Simulation summary

Crystal	Symmetry	Method	Remark	Result	lab value
Na3Ag2Cl5	No. 71	PBEsol	-	K0 36 GPa	-
CsCrCl3	C2/m	PBEsol	not the ground state; doubtful: the gap is so narrow that the bands may be crossed or inverted	calculated band-gap energy 0.1 eV	-
Mg2ZnSi3N6	No. 8	PET-OMat-S+D3(BJ) (machine-learned potential)	-	formation energy from the elements -0.9 eV per atom	-
defect chalcopyrite HgGa2Se4	-	HSE06@PBE	-	calculated largest energy gap near the Fermi level 1.780 eV; calculated highest occupied to lowest unoccupied eigenvalue gap 1.780 eV	band gap = 1.95 eV (defect chalcopyrite, 298 K)